| Formula | System | Theory | Remark | Result |
|---|---|---|---|---|
| gas-phase reaction La(OMe)3 + H2O → La(OH)(OMe)2 + MeOH | - | PBE0-D3(BJ) | not checked against measurements; the saddle lies below the separated products; the reactants first form a complex; the barrier from the reactants' complex may be much higher | activation enthalpy at 298 K (one step, from separated reactants) -63.9 kJ/mol; activation entropy at 298 K and 1 bar (one step, from separated reactants) -152 J/(mol K) |
| gas-phase reaction Hf(CH3O)3Cp + C6H5OH → Hf(OC6H5)(CH3O)2Cp + CH3OH | second reactant: a molecular model of a phenolic hydroxyl; surface modeled: an oxidised carbon mask, or a resist | PBE0-D3(BJ)//ωB97X-D3(BJ) | not checked against measurements; the saddle lies below the separated products | activation enthalpy at 298 K (from separated reactants, singlet path) -22.6 kJ/mol |
| gas-phase reaction WCl6 + H2O → WCl5(OH) + HCl | - | PBE0-D3(BJ) | not checked against measurements; the barrier from the reactants' complex may be much higher | activation enthalpy at 298 K (one step, from separated reactants) 84.3 kJ/mol; activation entropy at 298 K and 1 bar (one step, from separated reactants) -127 J/(mol K) |
| gas-phase reaction CoCp(CO) + cyclo[NHSiH2NHSiH2] → CoH(cyclo[NSiH2NHSiH2])Cp(CO) | second reactant: a molecular model of a silazane ring of two Si; surface modeled: silicon nitride | r2SCAN-D4//ωB97X-D3(BJ) | not checked against measurements; a structure keeps a stray imaginary mode | activation enthalpy at 298 K (from separated reactants, triplet path) 90.9 kJ/mol |
| gas-phase reaction Cu(NEt2) → CuH + EtN=CHMe | - | PBE0-D3(BJ) | not checked against measurements | activation enthalpy at 298 K (one step) 137.0 kJ/mol; activation entropy at 298 K and 1 bar (one step) -2 J/(mol K) |
| gas-phase reaction Si(NEt2)4 + H2O → Si(NEt2)3(OH) + HNEt2 | - | ωB97M(2)//PBE0-D3(BJ) | not checked against measurements; the barrier from the reactants' complex may be much higher | activation enthalpy at 298 K (one step, from separated reactants) 115.5 kJ/mol |
| gas-phase oxidative addition Rh(C2H4)2(acac) + H2O → RhH(C2H4)2(acac)(OH) | acac: acetylacetonate | PW6B95-D3(BJ)//ωB97X-D3(BJ) | the same calculation in ωB97M-V missed its lab check on activation energies | activation enthalpy at 298 K (from separated reactants, singlet path) 164.8 kJ/mol |
| gas-phase reaction AlH2(Me-amd) → AlH + HMe-amd | HMe-amd: N,N'-dimethylacetamidine, Me-amd: N,N'-dimethylacetamidinate | r2SCAN+rVV10//PBE0-D3(BJ) | the same calculation in ωB97M-V missed its lab check on main-group barriers; the saddle lies below the separated products; a bond opens before this saddle, over an unknown barrier | activation enthalpy at 298 K (one step) 252.0 kJ/mol |